Calculated properties

PBEsol predicts that Ba6S5 (C2/m) has a ΔHf of -1.90 eV atom⁻¹.